First-principles data

When Ru segregated to the coincidence interface between Ir(111) and Ti(0001) (one impurity atom per 1.02 nm², near-coincidence match of 16:13 surface cells, in-plane rotation 13.9°, misfit accommodated by straining the titanium 2.7% and 2.7%) is calculated with r2SCAN meta-GGA (remark: not checked against measurements; an idealized interface, with no sites tried inside the Ti; the interface's composition is only metastable; a lower structure may exist), the lowest segregation energy, referenced to a substitutional site in bulk Ir (negative values favour segregation) is 0.04 eV. We ran DFT (PBEsol) on Ag at the Σ3 symmetric tilt boundary with (112) boundary plane and [1-10] tilt axis in fcc Ir (0.72 nm² per solute atom) (remark: the same calculation in r2SCAN missed its lab check) and found that its lowest segregation energy, referenced to a substitutional site in bulk Ir (negative values favour segregation) is -0.44 eV.